## Zn4MgS4Te(11-20) in R3m, 5.9 Å film
r²SCAN+rVV10+SOC results
electron affinity: 3.26 eV

## LiCN (lithium cyanide) in Pnma, (010) surface plane, 9.1 Å film
PBEsol results
electron affinity: 2.00 eV

## GdNaSe2(11-20) in R-3m, 4.1 Å film
HSEsol results
electron affinity: 2.58 eV

## fergusonite lutetium niobate(110), 14.0 Å film
PBEsol results
electron affinity: 2.21 eV

## HfCdF6(001) in Fm-3m, 4.2 Å film
HSE06 results
electron affinity: 4.27 eV

## CdLiI3 in C2/m, 2D sheet, 1 layer
HSE06+D3 results
electron affinity: 3.15 eV

## InGa4AlSb6 in Cm, (010) surface, 19.6 Å film
PBEsol results
electron affinity: 3.92 eV

## AlInAs2(11-20) in P3m1, 16.6 Å film
rVV10 results
electron affinity: 4.21 eV

## chalcopyrite AgInSe2 in I-42d, (110) surface, 10.7 Å film
SCAN results
electron affinity: 4.61 eV

## HgCd2Se2Te(010) in Cm, 8.8 Å film
HISS results
electron affinity: 4.06 eV

## CaLaCuTe3 in P21/m, (010) surface, 6.4 Å film
r2SCAN results
electron affinity: 3.50 eV

## SrBiO2Br in P21/m, (010) surface, 6.4 Å film
HSE06 results
remark: doubtful: the cell's symmetry or starting geometry may have kept it from a lower structure
electron affinity: 1.61 eV